[HSE06 on r2SCAN+rVV10 geometries] rock-salt CaO with 8 Sr for Ca in 16 formula units, one quasi-random cell, stress-free (remark: not checked against measurements): energy relative to 0.5 rock-salt CaO + 0.5 rock-salt SrO = 68.0 meV per formula unit